crystal & symmetry & case & method & remark & result \\
\hline
HfVSe3Te & Cm & sheet, 1 layer & rVV10 & - & average distance from each atom to its closest neighbor 2.623 Å; thickness d from the bottommost to the topmost atom 3.527 Å; unit-cell parameter a 3.639 Å; lattice parameter b 6.401 Å \\
RuRh$_4$Pt$_4$ & - & (100) film, approximately 8 Å thick, indexed in the ordered unit cell, with Ni on the outermost Pt sites & PBEsol & - & average distance from each atom to its closest neighbor 2.533 Å; thickness d from the bottommost to the topmost atom 6.489 Å; shortest interatomic distance between a substituted site and the remainder of the film 2.504 Å \\
(0 1 0) double perovskite Sc$_2$MnNiO$_6$ surface & - & thickness t = 5.3 Å & HSE06 & not the ground state & average distance from each atom to its closest neighbor 1.885 Å; separation of the film's two opposite outermost atomic planes 4.766 Å; smallest interatomic separation 1.770 Å \\
RhPtNi2 & P4mm & (110) surface, 3.8 Å film & PBEsol & - & average distance from each atom to its closest neighbor 2.395 Å; separation of the film's two opposite outermost atomic planes 1.901 Å; smallest interatomic separation 2.319 Å \\
(1 0 0) Ta$_4$MoC$_4$ surface & I4/m & thickness t = 6.9 Å & r2SCAN & - & average distance from each atom to its closest neighbor 2.089 Å; separation of the film's two opposite outermost atomic planes 6.307 Å; smallest interatomic separation 1.985 Å \\
(0 0 1) BaAg$_2$AlSe$_4$ surface & I222 & thickness t = 12.0 Å & r2SCAN & - & average distance from each atom to its closest neighbor 2.557 Å; separation of the film's two opposite outermost atomic planes 10.81 Å; smallest interatomic separation 2.367 Å \\
LiSnAs & R-3m & (10-11) surface, 7.2 Å film & PBEsol & - & average distance from each atom to its closest neighbor 2.637 Å; separation of the film's two opposite outermost atomic planes 5.521 Å; smallest interatomic separation 2.561 Å \\
(11$\bar{2}$0) BaCaIrGa surface & R3m & thickness t = 4.3 Å & r2SCAN & - & average distance from each atom to its closest neighbor 2.664 Å; separation of the film's two opposite outermost atomic planes 2.998 Å; smallest interatomic separation 2.412 Å \\
(1 0 0) In$_4$SbTe$_3$ surface & I4/mmm & thickness t = 6.1 Å & r2SCAN & - & average distance from each atom to its closest neighbor 2.988 Å; separation of the film's two opposite outermost atomic planes 3.826 Å; smallest interatomic separation 2.912 Å \\
GdAl2Si2 & P-3m1 & (11-20) surface, 6.3 Å film & PBEsol & - & average distance from each atom to its closest neighbor 2.566 Å; separation of the film's two opposite outermost atomic planes 4.470 Å; smallest interatomic separation 2.474 Å \\
(0 0 1) CeAgSi$_2$ surface & Cmcm & thickness t = 4.1 Å & PBEsol & - & average distance from each atom to its closest neighbor 2.542 Å; separation of the film's two opposite outermost atomic planes 2.159 Å; smallest interatomic separation 2.365 Å \\
(1 1 0) La$_4$SbSe$_2$S surface & Imma & thickness t = 9.1 Å & r2SCAN & - & average distance from each atom to its closest neighbor 2.986 Å; separation of the film's two opposite outermost atomic planes 6.837 Å; smallest interatomic separation 2.812 Å \\